Relaxed structures from a DFT study of the Ga vacancy at the As core of the Frank partial of vacancy type in GaAs (F-43m)

They can include metastable forms and reference structures, such as a clean host or a free molecule. Learned potentials proposed many of the starting structures, and made any amorphous part.

The defect in the dipole's cell (As308Ga307, charge -1), relaxed in r2SCAN:
615
Lattice="21.3215 -21.2769 -1.8854 20.0624 21.2769 1.9412 0 0 16.0337" pbc="T T T"
Ga 26.293 -11.038 0.037
As 26.294 -8.58 0.036
Ga 28.543 -7.615 0.015
As 33.074 -7.456 0.039
Ga 7.894 -6.596 0.046
As 21.706 -5.305 0.047
As 28.513 -5.205 0.025
Ga 24.006 -4.54 0.04
As 7.98 -4.118 0.032
Ga 30.556 -3.878 0.039
Ga 10.356 -3.51 -0.02
Ga 3.365 -2.947 0.038
As 24.095 -2.106 0.036
Ga 29.537 -1.697 0.04
Ga 26.357 -1.221 0.024
As 19.106 -18.341 0.096
Ga 21.495 -17.578 0.101
As 21.585 -15.115 0.078
Ga 23.945 -14.336 0.069
Ga 16.945 -14.103 0.08
As 23.972 -11.872 0.055
As 17.003 -11.64 0.07
Ga 19.348 -10.949 0.066
Ga 12.428 -10.401 0.08
As 19.38 -8.5 0.059
As 12.448 -7.949 0.091
Ga 21.701 -7.751 0.051
Ga 14.82 -7.4 0.057
Ga 35.276 -6.259 0.058
As 14.852 -4.979 0.05
Ga 17.192 -4.337 0.052
As 35.281 -3.731 0.055
Ga 37.64 -2.847 0.061
As 17.23 -1.923 0.071
Ga 19.535 -1.179 0.054
As 3.506 -0.463 0.052
As 37.708 -0.351 0.055
Ga 9.482 7.558 1.8
As 16.076 1.296 1.949
As 14.106 7.644 1.937
As 9.541 10.021 1.884
Ga 11.693 11.328 1.922
As 27.48 -11.786 2.049
Ga 29.699 -10.632 2.027
As 29.767 -8.165 2.038
Ga 25.153 -7.764 2.043
Ga 31.898 -6.787 2.048
As 25.151 -5.312 2.041
Ga 27.41 -4.385 2.029
As 31.89 -4.274 2.044
As 4.522 -3.824 2.036
Ga 6.916 -3.146 2.031
As 27.724 -1.953 2.032
Ga 22.979 -1.244 2.041
As 7.194 -0.636 2.026
As 34.06 -0.302 2.046
Ga 4.831 0.323 2.027
Ga 31.865 0.996 2.034
As 22.961 1.183 2.042
Ga 25.271 1.956 2.033
Ga 18.373 2.113 1.98
As 4.976 2.825 2.023
As 32.151 3.479 2.025
Ga 7.39 3.605 2.044
Ga 34.536 4.033 2.028
As 25.29 4.363 2.026
As 18.517 4.543 2.03
Ga 27.635 4.929 2.023
Ga 20.807 5.303 2.033
As 7.365 6.184 1.954
As 34.649 6.519 2.016
As 27.719 7.363 2.009
As 20.844 7.749 1.997
Ga 30.097 7.867 2.012
Ga 23.156 8.49 2.003
Ga 16.337 8.599 1.973
As 30.122 10.324 2.003
As 23.197 10.938 1.987
As 16.31 11.041 1.963
Ga 25.537 11.626 1.994
Ga 18.616 11.877 1.972
As 25.587 14.079 1.983
As 18.643 14.333 1.963
Ga 20.984 15.114 1.973
As 21.053 17.573 1.966
As 22.683 -18.404 2.11
Ga 17.937 -17.49 2.099
As 25.124 -15.145 2.077
As 18.063 -15.013 2.084
Ga 20.426 -14.277 2.083
Ga 27.469 -14.289 2.05
As 20.482 -11.814 2.069
As 13.546 -11.335 2.074
Ga 22.818 -11.042 2.061
Ga 15.901 -10.721 2.075
As 22.843 -8.584 2.053
As 15.927 -8.275 2.072
As 8.964 -7.556 2.057
Ga 18.271 -7.622 2.064
Ga 11.313 -6.949 2.062
As 18.293 -5.187 2.063
As 11.339 -4.469 2.071
Ga 20.603 -4.449 2.054
Ga 13.746 -4.096 2.054
Ga 34.055 -2.933 2.053
As 20.675 -2.012 2.051
As 13.695 -1.713 2.061
Ga 16.058 -1.101 2.074
Ga 38.952 0.457 2.058
Ga 14.037 5.24 2.09
As 11.608 4.739 2.608
As 12.614 1.541 3.105
As 10.861 6.891 3.678
Ga 14.852 2.094 3.933
Ga 12.912 8.277 3.915
As 12.899 10.713 3.935
As 26.286 -8.578 4.05
As 12.451 -7.931 4.044
Ga 28.52 -7.583 4.033
As 28.501 -5.184 4.04
Ga 24.01 -4.541 4.047
Ga 30.555 -3.876 4.045
Ga 3.364 -2.952 4.032
As 24.094 -2.106 4.047
Ga 29.536 -1.696 4.025
Ga 26.358 -1.227 4.044
Ga 19.538 -1.149 4.04
As 3.51 -0.469 4.007
Ga 1.169 0.4 4.003
As 30.522 0.504 4.043
Ga 35.354 0.519 4.042
As 26.38 1.154 4.044
As 19.461 1.283 4.028
Ga 21.783 2.024 4.022
As 35.614 3.05 4.037
Ga 3.755 3.653 4.008
As 28.727 4.12 4.046
As 21.9 4.457 4.04
Ga 31.116 4.482 4.042
Ga 24.207 5.194 4.046
Ga 17.41 5.33 4.045
As 31.206 6.94 4.021
Ga 33.571 7.483 4.023
As 24.267 7.626 4.006
As 17.432 7.773 3.992
Ga 26.605 8.282 3.992
Ga 19.725 8.586 4.002
As 26.643 10.717 3.991
As 19.75 11.038 3.981
Ga 29.016 11.261 4.002
Ga 15.133 11.782 3.964
Ga 22.076 11.804 3.988
As 15.151 14.26 3.953
As 22.128 14.261 3.978
Ga 24.483 14.981 3.987
Ga 17.47 15.137 3.964
As 17.506 17.606 3.955
Ga 19.877 18.405 3.964
As 19.972 20.882 3.956
As 19.109 -18.343 4.107
Ga 21.498 -17.582 4.115
As 21.585 -15.119 4.09
Ga 23.943 -14.341 4.084
Ga 16.944 -14.109 4.086
As 23.966 -11.875 4.068
As 17.004 -11.646 4.075
Ga 19.349 -10.95 4.073
Ga 26.282 -11.038 4.053
Ga 12.436 -10.385 4.061
As 19.383 -8.501 4.066
Ga 21.704 -7.752 4.058
As 33.079 -7.469 4.051
Ga 14.818 -7.37 4.08
Ga 7.865 -6.62 4.061
Ga 35.276 -6.259 4.066
As 21.71 -5.306 4.055
As 14.84 -4.938 4.078
Ga 17.184 -4.319 4.065
As 7.912 -4.148 4.064
As 35.28 -3.731 4.056
Ga 37.639 -2.846 4.069
As 17.238 -1.901 4.058
Ga 12.692 -0.648 4.082
As 37.707 -0.349 4.06
As 8.561 2.623 4.074
As 15.151 4.482 4.09
Ga 10.283 -3.617 4.173
Ga 8.251 0.121 4.161
Ga 11.06 3.014 4.281
As 10.359 -1.196 4.813
Ga 28.595 1.83 4.802
Ga 9.58 7.312 5.808
As 9.607 9.868 5.848
As 7.357 6.147 5.918
Ga 11.692 11.306 5.937
As 27.494 -11.802 6.046
Ga 29.725 -10.67 5.97
As 29.778 -8.19 6.012
Ga 31.896 -6.784 6.047
Ga 27.41 -4.377 6.048
As 4.475 -3.844 6.048
As 27.742 -1.947 6.045
Ga 22.959 -1.25 6.047
Ga 4.668 0.341 6.043
Ga 31.922 0.878 6.045
As 22.896 1.177 6.026
Ga 25.184 1.916 6.027
Ga 18.329 2.114 6.05
As 4.954 2.824 6.015
As 32.148 3.416 6.034
Ga 7.381 3.599 6.037
Ga 34.522 4.024 6.039
As 25.331 4.345 6.031
Ga 27.661 5.064 6.028
Ga 20.792 5.295 6.045
As 34.647 6.511 6.03
As 13.996 7.516 5.953
As 27.705 7.462 6.016
As 20.851 7.739 6.003
Ga 30.101 7.889 6.019
Ga 16.248 8.514 5.986
Ga 23.162 8.486 6.008
As 30.131 10.342 6.01
As 23.189 10.929 5.994
As 16.285 10.981 5.97
Ga 25.533 11.594 6.001
Ga 18.592 11.847 5.981
As 25.568 14.048 5.995
As 18.631 14.312 5.97
Ga 20.974 15.102 5.977
As 21.05 17.565 5.968
As 22.695 -18.403 6.125
Ga 17.935 -17.492 6.106
As 25.143 -15.146 6.086
As 18.062 -15.014 6.091
Ga 20.423 -14.277 6.091
Ga 27.503 -14.311 6.062
As 20.482 -11.814 6.078
As 13.536 -11.313 6.079
Ga 22.816 -11.04 6.071
Ga 15.899 -10.732 6.078
As 22.844 -8.581 6.063
As 15.928 -8.29 6.069
Ga 25.152 -7.758 6.054
As 8.976 -7.565 6.063
Ga 18.269 -7.625 6.069
Ga 11.361 -7.08 6.075
As 25.152 -5.307 6.052
As 18.29 -5.191 6.064
As 11.412 -4.653 6.081
Ga 20.599 -4.449 6.055
As 31.89 -4.268 6.051
Ga 13.743 -3.983 6.068
Ga 6.843 -3.158 6.068
Ga 34.069 -2.946 6.061
As 20.65 -2.012 6.051
As 13.831 -1.535 6.082
Ga 16.181 -1.009 6.067
As 6.923 -0.631 6.095
As 34.118 -0.331 6.055
Ga 38.961 0.454 6.065
As 15.991 1.391 6.058
As 18.493 4.539 6.074
Ga 13.899 5.061 6.085
As 12.101 3.431 6.426
As 10.382 -1.179 7.337
Ga 28.588 1.833 7.276
As 10.717 6.853 7.876
As 12.881 10.659 7.948
Ga 28.544 -7.615 8.032
As 28.514 -5.205 8.042
As 14.844 -4.951 8.044
Ga 10.285 -3.608 7.986
As 24.096 -2.101 8.048
Ga 26.358 -1.219 8.037
Ga 8.336 0.21 7.975
Ga 1.165 0.401 8.045
As 30.515 0.507 8.042
As 26.366 1.162 8.027
As 19.531 1.268 8.029
Ga 21.831 2.02 8.044
As 35.614 3.047 8.044
Ga 3.776 3.654 8.021
As 28.726 4.126 8.016
As 21.91 4.454 8.042
Ga 31.116 4.484 8.022
Ga 24.213 5.195 8.018
As 31.206 6.942 8.021
Ga 33.567 7.498 8.027
As 24.264 7.626 8.017
As 17.443 7.783 7.991
Ga 12.84 8.193 7.955
Ga 26.604 8.278 8.037
Ga 19.736 8.586 7.998
As 26.638 10.712 8.016
As 19.749 11.036 7.987
Ga 29.01 11.256 8.013
Ga 15.114 11.758 7.966
Ga 22.073 11.797 7.996
As 15.145 14.246 7.959
As 22.114 14.252 7.986
Ga 24.464 14.965 7.992
Ga 17.466 15.131 7.97
As 17.508 17.604 7.961
Ga 19.883 18.406 7.971
As 19.998 20.884 7.964
As 19.106 -18.342 8.114
Ga 21.495 -17.579 8.119
As 21.586 -15.116 8.095
Ga 23.945 -14.336 8.086
Ga 16.947 -14.108 8.094
As 23.973 -11.872 8.072
As 17.007 -11.648 8.08
Ga 19.35 -10.95 8.08
Ga 26.294 -11.038 8.054
Ga 12.43 -10.397 8.096
As 26.295 -8.58 8.053
As 19.385 -8.501 8.071
As 12.447 -7.943 8.106
Ga 21.703 -7.748 8.065
As 33.075 -7.457 8.058
Ga 14.815 -7.384 8.059
Ga 7.869 -6.632 8.064
Ga 35.276 -6.258 8.074
As 21.708 -5.301 8.059
Ga 24.008 -4.536 8.054
Ga 17.188 -4.32 8.065
As 7.921 -4.163 8.053
Ga 30.556 -3.878 8.055
As 35.281 -3.73 8.072
Ga 3.36 -2.951 8.055
Ga 37.641 -2.847 8.078
As 17.236 -1.901 8.077
Ga 29.537 -1.697 8.057
Ga 19.547 -1.162 8.069
Ga 12.71 -0.582 8.073
As 3.5 -0.466 8.073
As 37.709 -0.351 8.072
Ga 35.356 0.516 8.067
As 8.589 2.82 8.069
As 15.104 4.521 8.139
Ga 17.377 5.351 8.087
Ga 14.944 2.114 8.205
Ga 10.745 4.344 8.217
As 12.589 1.746 8.87
Ga 9.481 7.568 9.825
As 9.54 10.027 9.908
Ga 11.695 11.327 9.944
Ga 29.695 -10.627 10.048
Ga 27.409 -4.383 10.044
As 27.722 -1.95 10.047
As 13.708 -1.723 10.044
Ga 31.863 0.996 10.05
Ga 25.266 1.957 10.049
As 4.981 2.823 10.044
As 32.15 3.479 10.041
Ga 34.536 4.033 10.044
As 25.29 4.364 10.042
Ga 27.636 4.93 10.04
Ga 20.813 5.306 10.047
As 7.367 6.185 9.972
As 34.649 6.519 10.033
As 27.72 7.364 10.025
As 14.095 7.648 9.963
As 20.84 7.747 10.016
Ga 30.098 7.869 10.027
Ga 23.154 8.484 10.018
Ga 16.337 8.583 9.992
As 30.124 10.326 10.018
As 23.187 10.929 10.004
As 16.308 11.028 9.976
Ga 25.527 11.611 10.01
Ga 18.613 11.869 9.988
As 25.566 14.058 9.999
As 18.639 14.327 9.978
Ga 20.98 15.109 9.989
As 21.049 17.569 9.982
As 22.685 -18.404 10.129
Ga 17.937 -17.491 10.116
As 25.123 -15.146 10.094
As 18.063 -15.013 10.1
Ga 20.426 -14.277 10.099
Ga 27.467 -14.289 10.067
As 20.482 -11.814 10.085
As 27.479 -11.786 10.067
As 13.546 -11.334 10.089
Ga 22.818 -11.041 10.076
Ga 15.904 -10.73 10.079
As 22.843 -8.583 10.068
As 15.932 -8.288 10.062
As 29.766 -8.161 10.057
Ga 25.153 -7.762 10.058
As 8.963 -7.561 10.075
Ga 18.273 -7.625 10.072
Ga 11.313 -6.955 10.084
Ga 31.897 -6.785 10.065
As 25.15 -5.31 10.056
As 18.299 -5.188 10.065
As 11.326 -4.472 10.092
Ga 20.608 -4.446 10.066
As 31.889 -4.272 10.061
Ga 13.737 -4.118 10.056
As 4.514 -3.828 10.056
Ga 6.905 -3.157 10.059
Ga 34.055 -2.932 10.069
As 20.684 -2.007 10.063
Ga 22.988 -1.24 10.056
Ga 16.081 -1.078 10.074
As 7.185 -0.645 10.059
As 34.059 -0.302 10.062
Ga 4.825 0.321 10.052
Ga 38.953 0.456 10.076
As 22.953 1.187 10.06
As 16.238 1.315 10.1
Ga 18.502 2.095 10.069
Ga 7.396 3.607 10.065
As 18.528 4.526 10.067
Ga 13.992 5.252 10.179
As 11.572 4.735 10.629
As 12.737 1.477 11.407
As 10.854 6.887 11.708
As 17.263 -1.919 12.046
Ga 29.535 -1.695 12.04
As 3.516 -0.468 12.034
Ga 1.173 0.4 12.024
Ga 15.016 2.103 12.042
Ga 3.758 3.652 12.027
As 31.206 6.94 12.037
Ga 33.57 7.484 12.039
As 24.268 7.626 12.022
As 17.436 7.778 12.015
Ga 12.913 8.267 11.957
Ga 26.607 8.281 12.008
Ga 19.73 8.588 12.023
As 12.901 10.705 11.956
As 26.642 10.715 12.007
As 19.749 11.039 11.999
Ga 29.016 11.256 12.02
Ga 15.133 11.78 11.977
Ga 22.075 11.802 12.006
As 15.151 14.258 11.966
As 22.124 14.26 11.995
Ga 24.478 14.976 12.006
Ga 17.47 15.136 11.98
As 17.506 17.605 11.971
Ga 19.877 18.405 11.982
As 19.973 20.881 11.976
As 19.108 -18.342 12.124
Ga 21.497 -17.581 12.131
As 21.583 -15.118 12.107
Ga 23.941 -14.339 12.1
Ga 16.944 -14.108 12.101
As 23.964 -11.874 12.084
As 17.002 -11.645 12.089
Ga 19.348 -10.951 12.088
Ga 26.279 -11.037 12.07
Ga 12.433 -10.388 12.08
As 26.284 -8.576 12.067
As 19.382 -8.502 12.079
As 12.45 -7.935 12.065
Ga 21.704 -7.752 12.073
Ga 28.517 -7.58 12.051
As 33.079 -7.468 12.068
Ga 14.828 -7.412 12.071
Ga 7.866 -6.625 12.079
Ga 35.278 -6.26 12.082
As 21.71 -5.306 12.069
As 28.499 -5.181 12.057
As 14.863 -4.993 12.05
Ga 24.011 -4.54 12.063
Ga 17.197 -4.337 12.072
As 7.913 -4.152 12.087
Ga 30.554 -3.874 12.062
As 35.281 -3.732 12.072
Ga 3.367 -2.951 12.055
Ga 37.639 -2.846 12.086
As 24.095 -2.106 12.065
Ga 19.56 -1.156 12.06
Ga 26.359 -1.226 12.063
Ga 12.725 -0.822 12.115
As 37.706 -0.35 12.077
As 30.523 0.505 12.06
Ga 35.354 0.518 12.058
As 26.38 1.155 12.061
As 19.507 1.278 12.124
Ga 21.817 2.024 12.073
As 8.588 2.624 12.1
As 35.614 3.05 12.053
As 28.727 4.121 12.063
As 15.162 4.495 12.143
As 21.902 4.458 12.059
Ga 31.116 4.482 12.058
Ga 24.209 5.195 12.063
Ga 17.421 5.339 12.075
Ga 10.283 -3.63 12.214
Ga 8.276 0.123 12.183
Ga 11.081 3.071 12.379
Ga 28.597 1.831 12.818
As 10.378 -1.207 12.855
Ga 9.569 7.315 13.829
As 7.353 6.147 13.936
As 9.607 9.87 13.867
Ga 29.722 -10.667 13.986
As 29.777 -8.187 14.028
As 4.963 2.826 14.033
As 25.332 4.345 14.049
Ga 27.661 5.065 14.046
As 34.647 6.512 14.046
As 14.009 7.488 13.983
As 27.704 7.462 14.034
As 20.856 7.741 14.023
Ga 30.101 7.887 14.036
Ga 16.246 8.523 14.007
Ga 23.166 8.487 14.024
As 30.129 10.339 14.028
As 23.191 10.93 14.012
As 16.284 10.989 13.984
Ga 11.692 11.309 13.955
Ga 25.535 11.594 14.018
Ga 18.594 11.852 13.999
As 25.569 14.048 14.012
As 18.632 14.316 13.987
Ga 20.976 15.105 13.996
As 21.052 17.567 13.987
As 22.695 -18.402 14.14
Ga 17.934 -17.489 14.124
As 25.14 -15.145 14.102
As 18.06 -15.01 14.11
Ga 20.421 -14.275 14.108
Ga 27.5 -14.31 14.08
As 20.479 -11.812 14.095
As 27.492 -11.801 14.062
As 13.536 -11.315 14.096
Ga 22.814 -11.039 14.088
Ga 15.899 -10.735 14.095
As 22.841 -8.581 14.08
As 15.927 -8.295 14.085
Ga 25.15 -7.758 14.071
As 8.972 -7.572 14.081
Ga 18.269 -7.632 14.084
Ga 11.353 -7.088 14.101
Ga 31.895 -6.782 14.063
As 25.15 -5.307 14.07
As 18.293 -5.2 14.079
As 11.416 -4.664 14.114
Ga 20.601 -4.458 14.074
Ga 27.408 -4.376 14.066
As 31.889 -4.266 14.067
Ga 13.774 -4.124 14.055
As 4.49 -3.833 14.067
Ga 6.861 -3.146 14.091
Ga 34.069 -2.947 14.077
As 20.653 -2.023 14.075
As 27.741 -1.947 14.064
As 13.886 -1.727 14.051
Ga 22.962 -1.255 14.069
Ga 16.192 -1.092 14.06
As 6.96 -0.623 14.124
As 34.12 -0.332 14.071
Ga 4.692 0.342 14.065
Ga 38.96 0.455 14.083
Ga 31.925 0.877 14.061
As 22.92 1.172 14.066
Ga 25.201 1.916 14.055
Ga 18.332 2.138 14.137
As 32.148 3.416 14.051
Ga 7.393 3.598 14.062
Ga 34.522 4.024 14.056
As 18.485 4.563 14.116
Ga 20.79 5.294 14.064
As 15.989 1.319 14.168
Ga 13.979 5.027 14.212
As 12.197 3.344 14.534
Ga 28.597 1.832 15.293
As 10.555 -1.051 15.385
As 10.722 6.84 15.881
Ga 13.041 -0.484 16.004
Ga 8.405 0.22 15.992
Ga 3.776 3.655 16.035
As 28.727 4.126 16.033
Ga 31.116 4.483 16.039
Ga 24.212 5.194 16.036
As 31.206 6.941 16.039
Ga 33.567 7.497 16.044
As 24.263 7.625 16.035
As 17.473 7.855 16.005
Ga 12.851 8.191 15.97
Ga 19.762 8.623 16.015
As 12.881 10.658 15.962
As 26.636 10.711 16.034
As 19.767 11.065 16.005
Ga 29.007 11.251 16.031
Ga 15.114 11.76 15.983
Ga 22.088 11.817 16.013
As 15.145 14.248 15.975
As 22.127 14.269 16.004
Ga 24.476 14.978 16.011
Ga 17.466 15.133 15.987
As 17.508 17.605 15.979
Ga 19.883 18.407 15.989
As 19.997 20.885 15.982
Ga 1.168 0.402 16.06
As 30.521 0.505 16.059
Ga 35.356 0.517 16.084
As 26.38 1.159 16.052
As 19.538 1.254 16.066
As 14.389 1.731 16.105
Ga 21.835 2.022 16.071
As 8.611 2.835 16.092
As 35.614 3.047 16.06
As 21.909 4.455 16.062
Ga 17.358 5.443 16.113
Ga 26.602 8.277 16.055
As 15.221 4.402 16.184
Ga 10.785 4.35 16.254
